Task: estimate the r2SCAN+rVV10//rev-vdW-DF2 result for H atom transfer from adsorbed CH3CHCH3 to the Si-terminated C54-TiSi2(111) surface, leaving CH3CHCH2* (remark: the same calculation in rev-vdW-DF2 missed its lab check).
Answer: activation barrier from the adsorbed reactant 1.44 eV

Q: What does ωB97M-V//ωB97X-D3(BJ) give for the loss of O⁻ from PtO(OH)2 on gas-phase electron attachment to leave neutral Pt(OH)2 (remark: not checked against measurements; unsure, as CCSD(T) disagrees; a ground state's spin is unsure)?
A: The thermochemical threshold energy at 0 K is 1.34 eV.

Task: estimate the rev-vdW-DF2//r2SCAN+rVV10 result for the reaction O-H* + Ru(cymene)(chd) → O-Ru(chd)(cymene·H)* (Ru(cymene)(chd) = (1,3-cyclohexadiene)(p-cymene)ruthenium) on amorphous SiO2 with 4.1 OH per nm² (1.45 nm² cell) (remark: r2SCAN+rVV10 missed its lab check on barriers; a lower path may exist; one patch of a glass that a learned potential made; the reference surface relaxed to a lower form; the slab has a lower form).
Answer: transition-state energy (relative to the separated reactants) 0.26 eV

Task: estimate the PBEsol on r2SCAN geometries result for vacancy-mediated Cu diffusion in hexagonal Ti3SiC2 in P63/mmc (substitutional on the Si site, paired with V_Si) (remark: not checked against measurements; activation energies built on it missed their lab check).
Answer: migration barrier (within the (001) plane) 0.87 eV and top of the highest hop in which the guest moves (above the lowest guest-vacancy pair) 0.48 eV

Task: estimate the rev-vdW-DF2 result for the reaction CH3C(CH2)C(CH3)CHO* + O* → CH3C(CH)C(CH3)CHO* + OH* on Ru(10-15) (remark: not checked against measurements).
Answer: reaction energy (each species adsorbed separately) 0.62 eV

Task: estimate the rev-vdW-DF2 result for Sc(C2H4)Br2 adsorbed on Al/Sc-terminated Al3Sc(111).
Answer: shortest bond from adsorbate Sc to surface Al 2.79 Å, shortest bond from adsorbate Sc to surface Sc 3.49 Å, shortest bond from adsorbate Br to surface Sc 2.79 Å, shortest bond from adsorbate C to surface Sc 2.29 Å, shortest bond from adsorbate H to surface Sc 2.28 Å and shortest bond from adsorbate C to surface Al 2.17 Å

Q: What does LDA give for polar o-ZrO2 with 6.25% of the cations replaced by Y and 1.56% of the O sites left vacant as compensation ((111) film, -2% biaxial strain, Zr30Y2O63 SQS cell, homogeneous polarization switching via Pbcm with O crossing the cation planes) (remark: not checked against measurements)?
A: The switching barrier is 121.1 meV per formula unit, the energy of the reversed state relative to the start, with the dopants left in place is 7.0 meV per formula unit and the spontaneous polarization (half the charge switched along c) is 66.6 μC/cm².

Task: estimate the scalar-relativistic r2SCAN result for an isolated system of one neutral manganese atom and one neutral nickel atom (lowest-energy spin-unrestricted solution found).
Answer: expectation value of S² (1.2 Å apart) 3.88, expectation value of S² (1.3 Å apart) 8.78, expectation value of S² (1.4 Å apart) 8.80, expectation value of S² (1.5 Å apart) 8.82, expectation value of S² (1.6 Å apart) 8.84 and expectation value of S² (1.8 Å apart) 8.88

Q: What does r2SCAN give for 1/3[-1-123](11-22) slip in hexagonal Y in P63/mmc (remark: not checked against measurements)?
A: The unstable stacking fault energy (also relaxed sideways) is 536 mJ/m² and the fraction of the slip at the energy's maximum (also relaxed sideways) is 0.72.

Q: What does ωB97M-V//ωB97X-D3(BJ) give for gaseous In(OEt)3 (name: triethoxoindium)?
A: The In 5s share of the extra electron's orbital in the relaxed anion is 35 %, the In 5p share of the extra electron's orbital in the relaxed anion is 31 %, the O 2p share of the extra electron's orbital in the relaxed anion is 22 %, the share of the extra electron's orbital in the relaxed anion that lies outside the free atoms' occupied shells is 4 % and the root-mean-square radius of the extra electron's orbital in the relaxed anion is 2.0 Å.

Q: What does r2SCAN give for Cl on O's site in amorphous In-Ga-Zn oxide (In:Ga:Zn = 2:1:2) (charge -1, as a chloride ion, with two electrons trapped near it, with Cl bonded to Zn at 2.52 Å, In at 2.60 Å) (remark: a learned potential made the glass; in a larger cell the conduction band may take its electrons; the ion has left its site, so it's more like an interstitial near a neutral vacancy)?
A: The highest harmonic wavenumber of the defect's atoms, with the host held is 232 cm-1 and the Bader charge of that Cl is -0.70 e.

Task: estimate the r2SCAN result for a Zn atom (bonded to 4 O; 3.97 Å from the defect) at an O vacancy (charge 0; the missing O was bonded to 3 Ga; nearest metals Ga at 1.7 Å, Ga at 1.9 Å, Ga at 2.4 Å, Ga at 2.8 Å and Zn at 3.3 Å) in amorphous InGaZnO4 quenched at 3 K/ps (remark: such values missed their lab check; a learned potential made the glass).
Answer: quadrupole coupling C_Q of ⁶⁷Zn 31.5 MHz and field-gradient asymmetry η 0.64